At the optB88-vdW//rev-vdW-DF2 level, adsorbed CH3 on Al/Cu-terminated θ-CuAl2(101) (A = 1.41 nm²) (remark: not checked against measurements) shows a mean energy of adsorption per adsorbed species at 0.7 nm⁻² (more negative = stronger binding, zero = unbound) of -2.18 eV, a mean energy of adsorption per adsorbed species at 2.8 nm⁻² (more negative = stronger binding, zero = unbound) of -2.17 eV, a mean energy of adsorption per adsorbed species at 4.3 nm⁻² (more negative = stronger binding, zero = unbound) of -2.15 eV, a mean energy of adsorption per adsorbed species at 5.7 nm⁻² (more negative = stronger binding, zero = unbound) of -2.09 eV and a mean energy of adsorption per adsorbed species at 7.1 nm⁻² (more negative = stronger binding, zero = unbound) of -2.03 eV.